DFT results

crystal & space group & case & theory & remark & result \\
\hline
near-interface V_Si in the HfO2/SiO2/Si(110) gate stack & - & 0.6 Å into the Si from interface 4, the lower (110) face of Si against SiO2, at a site bonded to 1 O + 3 Si & TASK & one site in one model; shallow levels aren't counted; the defect moves or rebonds away from this site; includes a wider rearrangement of the stack & stable defect charge state q from VBM to CBM of Si 0.00 e \\
sigma-5 (310)[001] symmetric tilt grain boundary in fcc Al with Ni impurity & - & solute swapped for an Al atom 1.3 Å from the plane of the boundary, one per 1.01 nm² of boundary area & r2SCAN & this method missed its lab check; may depend on the cell's size & energy of the segregated solute minus that of the solute on a substitutional site in bulk Al -0.39 eV \\
a-In–Ga–Zn–O with cation ratio In:Ga:Zn = 3:2:1 & - & O atom (neighbours Ga at 2.08 Å (which has 4 O), In at 2.09 Å (5 O), In at 2.14 Å (5 O), In at 2.50 Å (6 O); 2.47 Å from the defect) at an O vacancy (charge +2; the missing O was bonded to 1 In, 1 Ga and 1 Zn; nearest metals Ga at 2.2 Å, In at 2.5 Å, Zn at 2.6 Å, In at 3.1 Å and Ga at 3.5 Å) & r2SCAN ΔSCF & not checked against measurements; a learned potential made the glass; without the cell's charged background, about 0.2 eV higher per unit of positive charge & ΔBE(O 1s) relative to the O mean in the defect-free film 0.71 eV \\
V_N near the Al0.25Ga0.75N/GaN(0001) interface, with the Al0.25Ga0.75N pseudomorphic & - & 6.2 Å into the GaN from interface 2, the N face, (000-1), of GaN against Al0.25Ga0.75N, total charge +2, reaction: H in the N vacancy → the vacancy + H on a nearby anion & HSE06 & one path at one site in one model; the products have a lower arrangement; not checked against measurements & ETS − EFS 0.91 eV; ΔE_rxn 1.48 eV \\
ZrCpCl3* + AlH2* → ZrCpCl2* + AlH2Cl* on Al-terminated D0_23-ZrAl3(110) & - & - & rev-vdW-DF2 & this method missed its lab check; the barrier may be too low, as DFT didn't follow the whole path & Ea relative to separately adsorbed reactants 0.30 eV \\
zirconium(III) nitride (ZrN) & Fm-3m & phosphorus in an interstitial position, most stable site: P substituting for N with the N atom pushed out, P with 1 N neighbours, N atoms relaxed off their lattice sites, PH3 as P source, H2 released & r2SCAN & not checked against measurements & solution energy without ZPE correction 5.71 eV; ZPE-corrected solution energy 5.56 eV \\
amorphous In-Ga oxide (In:Ga = 2:1) & - & O atom (bonded to 3 In and 1 Ga; to 3 In without the defect; 2.63 Å from the defect) at interstitial H (charge -1; as H on metal; nearest metals In at 1.8 Å, In at 2.0 Å, Ga at 2.7 Å, In at 3.5 Å and In at 3.6 Å) & r2SCAN & not checked against measurements; a learned potential made the glass; usually not the lowest form at this charge; includes a lasting rearrangement of the glass; without the cell's charged background, about 0.2 eV higher per unit of positive charge; with the core hole its sign may differ & ΔEB(O 1s, initial state) with respect to the pristine-film O average -0.11 eV; initial-state contribution to the O 1s binding energy shift, referenced to the same atom with no defect present -0.24 eV \\
initially bare Rh(111), after adsorbing 12.1 I per nm² & - & 0.75 nm² cell & r2SCAN+rVV10 & a rebuilt layer, which a real surface needn't reach; from a provisional projection; r2SCAN+rVV10's magnetism here may be an artefact & baseline mean ICOHP per surviving Rh–Rh back bond, prior to modification, surface Rh that goes on to bond 1 added I -1.27 eV; avg. ICOHP (Rh–Rh back bonds, intact), after modification, surface Rh bound to 1 added I -1.24 eV \\
zinc-blende ZnSe & - & selenium vacancy, charge 0, atom: Se with 4 Zn at 2.38 to 2.48 Å, 4.0 Å from the defect & r2SCAN ΔSCF & such values missed their lab check, which had only other elements & Se 3d core-electron binding energy shift (ΔCEBE) relative to the pristine lattice 0.18 eV; initial-state Se 3d binding-energy shift with respect to the pristine crystal 0.18 eV; final-state term of the Se 3d CLS (referenced to the defect-free bulk) 0.00 eV \\
cubic diamond (carbon) & - & pair made of nitrogen at a substitutional site and nitrogen at a substitutional site, charge +1, spin 1/2, about D3d symmetry, nucleus: C with 4 C at 1.53 to 1.54 Å, 2.37 Å from the atom with the most spin, mean of 6 alike & HSE06 & - & carbon-13 contact hyperfine coupling 12.6 MHz; ¹³C anisotropic hyperfine parameter b (A∥ = a + 2b) 2.21 MHz; atomic spin population (Voronoi partitioning) 0.015 electrons; integrated s spin density inside the atomic PAW sphere 0.002 electrons; spin-up minus spin-down p occupation in the atom's PAW sphere 0.009 electrons \\
SiHF2(a) → SiF2(a) + H(a) on the Pt(111) facet & - & - & r2SCAN+rVV10//rev-vdW-DF2 & the same calculation in rev-vdW-DF2 missed its lab check; the saddle is mainly another motion than the bond's breaking & forward activation barrier from the adsorbed reactant 0.05 eV \\
clean Mo(110) & - & band of the symmetric C-H stretch of CH3 bonded to Ga (one mode per cell) at the reacting site after the step GaMe3 → GaMe2* + Me*, 1.1 nm² supercell & PBEsol & the product may have lower forms & d_avg of the bonds involved in the stretching mode 1.102 angstrom \\
As2Se3 glass & - & reaction As-Se + HF → As-F + H-Se of one molecule with one As-Se bond, transition state for attack on a representative 2.4 Å As–Se bond, attacked As coordinated by 3 Se, leaving Se by 2 As at 106° to that bond & r2SCAN+rVV10 & a learned potential made the glass; the highest of 2 saddles; a higher saddle may lie on the way & imaginary frequency ωi of the unstable mode in an otherwise rigid glass 98 cm⁻¹; d(As–Se) between the attacked and leaving atoms 3.09 angstrom; As(attacked)–F(molecule) distance 1.83 angstrom; distance d(F–H) between the molecule's F and the H being transferred 2.89 angstrom; distance between the leaving-group selenium and the transferring hydrogen 1.48 angstrom \\
wurtzite aluminium nitride & P63mc & pair made of substitutional zirconium on the aluminum site and a nitrogen interstitial, charge +1, spin 1/2, about C1 symmetry, nucleus: Zr with 6 N at 2.03 to 2.66 Å, part of the defect, 2.06 Å from the atom with the most spin & r2SCAN on HSE06 geometries & - & CQ(⁹¹Zr) 40.8 MHz; atomic spin population (Voronoi partitioning) -0.014 electrons \\
interstitial carbon near the interface of nitridated SiO2 on 4H-polytype SiC(11-20) & - & 0.9 Å into the 4H-SiC from interface 2, bonded to 1 O at charge +2, bonded to 1 N + 3 Si at charge -2 & HISS & one site in one model; includes a wider rearrangement of the stack; the same calculation in HSE06 missed its lab check & effective Hubbard correlation energy U of the defect at charge -1 0.46 eV \\
bare Ru(0001) & - & band of the O-C stretch of CH bonded to two C and O (mixed with the C-C stretch of CH3 bonded to C; rock of CH3 bonded to C; one mode per cell) at the reacting site after the step AlMe2(OiPr) → AlMe(OiPr)* + Me*, 1.0 nm² cell & PBEsol & the product may have lower forms & d_avg of the bonds involved in the stretching mode 1.437 angstrom \\
(001)Si/Si4O5N2 structure & - & added O atom (bonded to 2 Si at 1.64 to 1.68 Å with an angle of 147°; at the interface) at a Si dangling bond (backed by three Si, a model of the Pb1 centre) with added O (charge +1; 0.5 Å into the Si from the interface) in a stack & PBEsol ΔSCF on HSE06 geometries & atoms' shifts narrowly missed their lab check; one small model of the interface & O 1s BE shift (reference: mean peak position inside the amorphous Si4O5N2, defect absent) -0.58 eV; initial-state component of the O 1s binding-energy shift, referenced to the average peak position inside the pristine a-Si4O5N2 0.35 eV; final-state term in ΔEB(O 1s), taking the interior mean of the defect-free amorphous Si4O5N2 as zero -0.93 eV \\
near-interface H_i at the GaAs(110)/HfO2 interface & - & 1.9 Å into the GaAs from interface 2, the lower (110) face of GaAs against HfO2, bonded to 1 As + 1 Ga at charge +1, bonded to 1 Ga at charge -1 & HSE06 & one site in one model; a metastable level; its depth differs with its charge; this method missed its lab check; includes rebonding & optical (vertical) defect level for charge +1 → 0, referenced to the valence band edge of GaAs 1.68 eV; reorganization energy in the final charge state, q = +1 → 0 0.64 eV; optical (vertical) defect level for charge 0 → +1, referenced to the valence band edge of GaAs -0.07 eV; reorganization energy in the final charge state, q = 0 → +1 1.11 eV; 1D configuration coordinate offset ΔQ, charge states +1/0 10.7 amu^½ Å \\
OH-terminated α-cristobalite SiO2(101) with 4.9 OH nm⁻² as single silanols & - & reaction O-Pd(acac)* + HCOOH → O-Pd(O2CH)* + Hacac (co-reactant's ligand exchange; following O-H* + Pd(acac)2 → O-Pd(acac)* + Hacac; the grafted Pd is bonded to one O and one OH of the surface), 1.63 nm² surface cell & r2SCAN+rVV10 & - & q_Hirshfeld(reacting H) at the TS 0.10 e \\
a-In–Ga–Zn–O with cation ratio In:Ga:Zn = 1:1:2 & - & O atom (bonded to 2 In and 2 Ga; to 1 In and 2 Ga without the defect; 2.98 Å from the defect) at an O vacancy holding one H (charge +1; as H on metal; the missing O was bonded to 1 In and 2 Zn; nearest metals Zn at 1.9 Å, Zn at 1.9 Å, In at 2.8 Å, Ga at 3.2 Å and Ga at 3.4 Å) & r2SCAN & not checked against measurements; a learned potential made the glass; without the cell's charged background, about 0.2 eV higher per unit of positive charge; with the core hole its sign may differ & ΔEB(O 1s, initial state) with respect to the pristine-film O average 0.64 eV; initial-state contribution to the O 1s binding energy shift, referenced to the same atom with no defect present 0.19 eV \\
SiHCl3 adsorbate on Si(110) with a complete Si–H termination layer & - & non-dissociative adsorption, θ = 0.80 nm⁻² & ωB97M-V//r2SCAN+rVV10 & not checked against measurements & adsorption energy, negative when adsorption is favourable -0.35 eV \\
clean p(2×2)-reconstructed Ge(100) surface with asymmetric (buckled) dimers after uptake of 6.3 HCl/nm² & - & surface unit cell of 1.28 nm² & r2SCAN+rVV10 & a rebuilt layer, which a real surface needn't reach & back bonds broken per computational cell 6 \\
rutile TiO2 (110) with no adsorbates & - & reaction N2H4 → NHNH2* + H* (dissociative adsorption), surface cell area 1.15 nm² & rev-vdW-DF2//r2SCAN+rVV10 & r2SCAN+rVV10 missed its lab check on barriers; sensitive to the slab's thickness & energy barrier measured from the adsorbed state 0.59 eV; ETS − E(separated reactants) -1.19 eV; energy barrier of the reverse step 0.08 eV \\
amorphous gallium-zinc oxide (1:1 Ga:Zn) & - & Ga atom (with a share of the trapped electrons; neighbours O at 1.87, 1.93 and 2.02 Å; nearest metal Zn at 2.50 Å; 1.72 Å from the defect) at an O vacancy holding one H (charge -1; as H on metal; the missing O was bonded to 2 Ga and 1 Zn; nearest metals Zn at 1.7 Å, Ga at 1.7 Å, Ga at 2.1 Å, Zn at 3.4 Å and Ga at 3.5 Å) & r2SCAN ΔSCF & not checked against measurements; a learned potential made the glass; metals trap two of the electrons; without the cell's charged background, about 0.2 eV higher per unit of positive charge & ΔBE(Ga 2p) relative to the Ga mean in the defect-free film -0.87 eV \\
Ge dangling bond (backed by three Si) with added F near the interface of SiO2 on relaxed Si0.75Ge0.25(001) & - & d_int = 0.6 Å (in Si0.75Ge0.25, from interface #2) & HSE06 & one site in one model; the site was built around H, so may be tight; a lower structure may be missing; not checked against measurements & binding energy of F relative to a free F atom (positive if bound), charge state 0 before and after binding 4.52 eV; F binding energy Eb (free-atom reference, EF at the Si0.75Ge0.25 VBM, positive = bound) 4.52 eV; energy cost of removing the bound F as a free atom with EF at mid-gap of Si0.75Ge0.25 4.52 eV; F binding energy relative to the gas-phase atom (positive when bound, electron chemical potential at the Si0.75Ge0.25 CBM) 4.22 eV \\
amorphous indium-zinc oxide (2:1 In:Zn) & - & In atom (bonded to 5 O at 2.06 to 2.17 Å), pristine structure from quench run 4 & r2SCAN & such values missed their lab check, which had only other elements; a learned potential made the glass & ¹¹⁵In C_Q -144 MHz; electric field gradient asymmetry parameter 0.22 \\
single He atom inserted into amorphous Ti42Si8N50 & - & mean of the per-cell values & r2SCAN & not checked against measurements; a cell of the glass isn't fully settled; the settled glass's own saddles weren't calculated, which makes the barrier unsure; a learned potential made the glass & zero-point correction to the activation energy of permeation (from He gas) 0.08 eV \\
a-In–Ga–Zn–O with cation ratio In:Ga:Zn = 2:1:3 & - & O atom (bonded to 2 In, 1 Ga and 1 Zn; 3.64 Å from the defect) at interstitial H (charge +1; as a hydroxyl; nearest metals Zn at 2.6 Å, Ga at 2.8 Å, In at 2.8 Å, In at 2.8 Å and Ga at 2.9 Å) & HSE06 on r2SCAN geometries & such values missed their lab check; a learned potential made the glass; includes a lasting rearrangement of the glass & ¹⁷O C_Q 4.29 MHz \\
cubic yttrium(III) oxide & - & substitutional bismuth on the yttrium site, 6-fold O-coordinated Y site, mean distance 2.28 Å, total magnetic moment 1 μB for q = -3 and 0 μB for q = -4 & r2SCAN & one charge is never the lowest (negative U); it has rearranged away from the named sites; the same atoms are lower as another defect; the host also self-traps holes; such energies were too low in their lab check & vertical transition energy for radiative hole capture, initial charge state -4 3.48 eV \\
zinc-blende indium monoarsenide & - & substitutional cadmium on the indium site, defects of charge -1, ignoring scattering from mobile carriers & HSE06 (partly with r2SCAN force constants) + T-matrix and Boltzmann transport & the same calculation in r2SCAN missed its lab check on dopants that give free carriers; the defect's scattering is probably a little low & phononic thermal conductivity at 300 K with 1 × 10¹⁷ defects per cubic centimeter 27.3 W/mK; phonon heat conductivity for 1 × 10¹⁸ defects per cubic centimetre at 300 K 27.2 W/mK; lattice thermal conductivity at 300 K for a defect concentration of 1 × 10¹⁹ cm⁻³ 26.5 W/mK; kph (300 K, defect conc. 1e20 cm⁻³) 22.6 W/mK; kL (300 K, defect conc. 1e21 cm⁻³) 14.3 W/mK \\
an O vacancy holding one H in amorphous In-Ga oxide (In:Ga = 1:1) & - & mean over sites & HSE06 (relaxed in HSE06) + transition-state theory with r2SCAN prefactors & a learned potential made the glass; not checked against measurements; in r2SCAN it would probably ionise first at some sites; leaves out hops that are too fast for the theory, which lowers the mean & log10(k/s⁻¹) of the lowest-barrier metal-to-metal H hop at 400 °C, q = +1 1.5 \\
the product complex of the gas-phase protolysis PtF6 + CH3SH → Pt(CH3S)F5 + HF & - & triplet & ωB97X-D3(BJ) & - & H–F distance (bond formed in the reaction) 0.95 angstrom; H-F MBO (bond formed on reaction) 0.89 \\